DFT results

RhVTe$_{4}$ (No. 8) was studied in r²SCAN+rVV10, where its exfoliation energy equals 25.4 meV/Å², its exfoliation energy equals 102 meV/atom, its exfoliation energy without relaxing the layer equals 30.8 meV/Å², its layer states at Fermi level equals 0.48 per eV per atom and its layer step in vacuum level equals 0.02 eV.
C$_{9}$H$_{10}$NO$_{9}$Sm (No. 2) was studied in r²SCAN+rVV10 (remark: 4f levels left out), where its exfoliation energy equals 42.3 meV/Å², its exfoliation energy equals 43 meV/atom, its layer ionisation energy equals 5.02 eV and its layer electron affinity equals 1.86 eV.
Ti$_{3}$P$_{2}$S$_{8}$ (No. 164) was studied in r²SCAN+rVV10, where its exfoliation energy equals 12.6 meV/Å², its exfoliation energy equals 40 meV/atom, its exfoliation energy from a better stacking equals 20.3 meV/Å² and its layer states at Fermi level equals 0.32 per eV per atom.
Y$_{2}$FeC (No. 71) was studied in r²SCAN+rVV10, where its exfoliation energy equals 112.7 meV/Å², its exfoliation energy equals 371 meV/atom, its layer states at Fermi level equals 0.71 per eV per atom, its layer work function equals 3.57 eV and its layer thickness between outermost nuclei equals 3.31 Å.